Simulation summary

transition-state theory on r2SCAN+rVV10 run on H-terminated Si(110) (one H per top-layer Si atom), aniline adsorbed, 1.25 nm² cell (remark: not checked against measurements) finished: Arrhenius activation energy of molecular desorption (250 °C) = 0.38 eV, log10 of the prefactor of molecular desorption in s⁻¹ (250 °C) = 16.5, log10 of the rate constant of molecular desorption in s⁻¹ (150 °C) = 12.0, log10 of the rate constant of molecular desorption in s⁻¹ (250 °C) = 12.9
transition-state theory on optB88-vdW//r2SCAN+rVV10 run on clean Mo(110), tetrakis(dimethylamido)molybdenum adsorbed, 1.12 nm² cell (remark: not checked against measurements; the adsorbed molecule has a nearly broken bond) finished: Arrhenius activation energy of molecular desorption (250 °C) = 3.84 eV, log10 of the rate constant of molecular desorption in s⁻¹ (150 °C) = -23.6, log10 of the rate constant of molecular desorption in s⁻¹ (250 °C) = -14.8, log10 of the rate constant of molecular desorption in s⁻¹ (350 °C) = -8.9, log10 of the rate constant of molecular desorption in s⁻¹ (450 °C) = -4.6
transition-state theory on r2SCAN+rVV10 run on a-SiO2 (4.1 OH/nm²), tricarbonyl(trimethylenemethane)ruthenium adsorbed on a full inhibitor layer of butyltrihydroxysilane (bound by Si(nBu)(OH)3 + H* → SiC4H11O2* + H2O; 2.8 per nm²), 1.45 nm² cell (remark: not checked against measurements; one patch of a glass that a learned potential made; the slab has a lower form; with estimated vibrations) finished: Arrhenius activation energy of molecular desorption (250 °C) = 0.57 eV, log10 of the prefactor of molecular desorption in s⁻¹ (250 °C) = 17.6, log10 of the rate constant of molecular desorption in s⁻¹ (150 °C) = 10.7, log10 of the rate constant of molecular desorption in s⁻¹ (250 °C) = 12.1, log10 of the rate constant of molecular desorption in s⁻¹ (350 °C) = 12.9
transition-state theory on rev-vdW-DF2//r2SCAN+rVV10 run on a-Si3N4 with an areal density of 4.3 per nm² for NH2 and 4.3 per nm² for NH, MoO2Br2 adsorbed on a full inhibitor layer of acetic acid (bound by AcOH + NH2* → C2H3O2* + NH3; 4.3 per nm²), 1.16 nm² cell (remark: not checked against measurements; one patch of a glass that a learned potential made; the slab has a lower form; with estimated vibrations) finished: Arrhenius activation energy of molecular desorption (400 °C) = 0.75 eV, log10 of the rate constant of molecular desorption in s⁻¹ (250 °C) = 10.5, log10 of the rate constant of molecular desorption in s⁻¹ (400 °C) = 12.1, log10 of the rate constant of molecular desorption in s⁻¹ (550 °C) = 13.1
transition-state theory on rev-vdW-DF2//r2SCAN+rVV10 run on model native oxide of Cu: Cu2O(100), bridging OH coverage 5.6 per nm², HfCl4 adsorbed on a full inhibitor layer of aniline (bound by aniline + OH* → C6H6N* + H2O; 4.2 per nm²), less one molecule per cell,, 1.43 nm² cell (remark: not checked against measurements; with estimated vibrations) finished: Arrhenius activation energy of molecular desorption (250 °C) = 0.96 eV, log10 of the rate constant of molecular desorption in s⁻¹ (150 °C) = 5.7, log10 of the rate constant of molecular desorption in s⁻¹ (250 °C) = 7.9, log10 of the rate constant of molecular desorption in s⁻¹ (350 °C) = 9.4
transition-state theory on rev-vdW-DF2//r2SCAN+rVV10 run on clean W(110), tetrakis(dimethylamido)molybdenum adsorbed on a full inhibitor layer of aniline (bound by aniline → C6H6N* + ½ H2; 2.0 per nm²), less one molecule per cell,, 1.48 nm² cell (remark: not checked against measurements; with estimated vibrations) finished: Arrhenius activation energy of molecular desorption (250 °C) = 2.42 eV, log10 of the rate constant of molecular desorption in s⁻¹ (150 °C) = -5.7, log10 of the rate constant of molecular desorption in s⁻¹ (250 °C) = -0.2, log10 of the rate constant of molecular desorption in s⁻¹ (350 °C) = 3.6
transition-state theory on r2SCAN+rVV10 run on clean Ru(0001), tetrakis(dimethylamido)hafnium adsorbed on a full inhibitor layer of pivalic acid (bound by tBuCOOH → C5H9O2* + ½ H2; 3.8 per nm²), less one molecule per cell,, 1.57 nm² cell (remark: not checked against measurements; with estimated vibrations) finished: Arrhenius activation energy of molecular desorption (250 °C) = 1.07 eV, log10 of the prefactor of molecular desorption in s⁻¹ (250 °C) = 19.1, log10 of the rate constant of molecular desorption in s⁻¹ (150 °C) = 6.3, log10 of the rate constant of molecular desorption in s⁻¹ (250 °C) = 8.7, log10 of the rate constant of molecular desorption in s⁻¹ (350 °C) = 10.4
transition-state theory on optB88-vdW//r2SCAN+rVV10 run on bare Co(0001), isopropoxodimethylaluminium adsorbed, 0.84 nm² cell (remark: not checked against measurements) finished: Arrhenius activation energy of molecular desorption (250 °C) = 1.64 eV, log10 of the rate constant of molecular desorption in s⁻¹ (150 °C) = -1.1, log10 of the rate constant of molecular desorption in s⁻¹ (250 °C) = 2.7, log10 of the rate constant of molecular desorption in s⁻¹ (350 °C) = 5.2, log10 of the rate constant of molecular desorption in s⁻¹ (450 °C) = 7.0
transition-state theory on rev-vdW-DF2//r2SCAN+rVV10 run on amorphous WO3 with 4.1 OH per nm² (a model of tungsten's native oxide), tricarbonyl(trimethylenemethane)ruthenium adsorbed on a full inhibitor layer of acetic acid (bound by AcOH + OH* → C2H3O2* + H2O; 3.4 per nm²), less one molecule per cell,, 1.46 nm² cell (remark: not checked against measurements; one patch of a glass that a learned potential made; with estimated vibrations) finished: Arrhenius activation energy of molecular desorption (250 °C) = 0.53 eV, log10 of the rate constant of molecular desorption in s⁻¹ (150 °C) = 11.2, log10 of the rate constant of molecular desorption in s⁻¹ (250 °C) = 12.4
transition-state theory on optB88-vdW//r2SCAN+rVV10 run on a-Al2O3 (7.2 OH/nm²), Mo(CO)6 adsorbed on a full inhibitor layer of butylamine (bound by BuNH2 + OH* → C4H10N* + H2O; 3.6 per nm²), 1.11 nm² cell (remark: not checked against measurements; one patch of a glass that a learned potential made; the slab has a lower form; with estimated vibrations) finished: Arrhenius activation energy of molecular desorption (250 °C) = 0.54 eV, log10 of the rate constant of molecular desorption in s⁻¹ (150 °C) = 9.9, log10 of the rate constant of molecular desorption in s⁻¹ (250 °C) = 11.2, log10 of the rate constant of molecular desorption in s⁻¹ (350 °C) = 12.0
transition-state theory on r2SCAN+rVV10 run on bare Cu(111), tetrakis(ethylmethylamido)hafnium adsorbed on a full inhibitor layer of pyridine (bound by pyridine → C5H4N* + ½ H2; 4.7 per nm²), less one molecule per cell,, 1.48 nm² cell (remark: not checked against measurements; with estimated vibrations) finished: Arrhenius activation energy of molecular desorption (250 °C) = 1.02 eV, log10 of the prefactor of molecular desorption in s⁻¹ (250 °C) = 20.4, log10 of the rate constant of molecular desorption in s⁻¹ (150 °C) = 8.2, log10 of the rate constant of molecular desorption in s⁻¹ (250 °C) = 10.6, log10 of the rate constant of molecular desorption in s⁻¹ (350 °C) = 12.1
transition-state theory on rev-vdW-DF2//r2SCAN+rVV10 run on clean Pt(111), HfCl4 adsorbed on a full inhibitor layer of acetylacetone (enol) (bound by Hacac → C5H7O2* + ½ H2; 2.4 per nm²), 1.67 nm² cell (remark: not checked against measurements; with estimated vibrations) finished: Arrhenius activation energy of molecular desorption (250 °C) = 0.75 eV, log10 of the rate constant of molecular desorption in s⁻¹ (150 °C) = 8.2, log10 of the rate constant of molecular desorption in s⁻¹ (250 °C) = 9.9, log10 of the rate constant of molecular desorption in s⁻¹ (350 °C) = 11.1
transition-state theory on optB88-vdW//r2SCAN+rVV10 run on bare TiN(100) slab, MoF6 adsorbed on a full inhibitor layer of acetylacetone (enol) (bound by Hacac → C5H7O2* + ½ H2; 3.4 per nm²), 1.78 nm² cell (remark: not checked against measurements; each molecule is taken to wait as the bound ion; its electronic state is in doubt; the adsorbed precursor is ionized, so this holds only at about one per cell; with estimated vibrations) finished: Arrhenius activation energy of molecular desorption (400 °C) = 1.83 eV, log10 of the rate constant of molecular desorption in s⁻¹ (250 °C) = -2.3, log10 of the rate constant of molecular desorption in s⁻¹ (400 °C) = 1.6, log10 of the rate constant of molecular desorption in s⁻¹ (550 °C) = 4.1
transition-state theory on HSE06-D3(BJ)//r2SCAN+rVV10 run on a-Ta2O5 (4.7 OH/nm²), (cyclopentadienyl)trimethoxohafnium adsorbed, 1.27 nm² cell (remark: not checked against measurements; includes a rearrangement of the surface; one patch of a glass that a learned potential made; the slab has a lower form) finished: Arrhenius activation energy of molecular desorption (250 °C) = 2.20 eV, log10 of the rate constant of molecular desorption in s⁻¹ (150 °C) = -1.7, log10 of the rate constant of molecular desorption in s⁻¹ (250 °C) = 3.3, log10 of the rate constant of molecular desorption in s⁻¹ (350 °C) = 6.7, log10 of the rate constant of molecular desorption in s⁻¹ (450 °C) = 9.2
transition-state theory on optB88-vdW//r2SCAN+rVV10 run on disordered RuO2 layer on Ru(0001), with 3.8 OH per nm² (a model of ruthenium's native oxide), butanethiol adsorbed, 1.57 nm² cell (remark: not checked against measurements; its electronic state is in doubt; one patch of a glass that a learned potential made) finished: Arrhenius activation energy of molecular desorption (250 °C) = 1.54 eV, log10 of the rate constant of molecular desorption in s⁻¹ (150 °C) = 0.4, log10 of the rate constant of molecular desorption in s⁻¹ (250 °C) = 3.9, log10 of the rate constant of molecular desorption in s⁻¹ (350 °C) = 6.3, log10 of the rate constant of molecular desorption in s⁻¹ (450 °C) = 8.0
transition-state theory on HSE06-D3(BJ)//r2SCAN+rVV10 run on a-HfO2 (6.7 OH/nm²), tetrakis(dimethylamido)hafnium adsorbed on a full inhibitor layer of bis(dimethylamino)dimethylsilane (bound by SiMe2(NMe2)2 + H* → SiC4H12N* + C2H7N; 1.7 per nm²), less one molecule per cell,, 1.19 nm² cell (remark: not checked against measurements; one patch of a glass that a learned potential made; with estimated vibrations) finished: Arrhenius activation energy of molecular desorption (250 °C) = 1.60 eV, log10 of the rate constant of molecular desorption in s⁻¹ (150 °C) = 0.0, log10 of the rate constant of molecular desorption in s⁻¹ (250 °C) = 3.7, log10 of the rate constant of molecular desorption in s⁻¹ (350 °C) = 6.1
transition-state theory on optB88-vdW//r2SCAN+rVV10 run on amorphous TiO2 with 4.1 OH per nm², MoO2Cl2 adsorbed on a full inhibitor layer of ethanol (bound by EtOH + OH* → C2H5O* + H2O; 4.1 per nm²), less one molecule per cell,, 1.46 nm² cell (remark: not checked against measurements; one patch of a glass that a learned potential made; with estimated vibrations) finished: Arrhenius activation energy of molecular desorption (400 °C) = 1.39 eV, log10 of the rate constant of molecular desorption in s⁻¹ (250 °C) = 4.5, log10 of the rate constant of molecular desorption in s⁻¹ (400 °C) = 7.5, log10 of the rate constant of molecular desorption in s⁻¹ (550 °C) = 9.4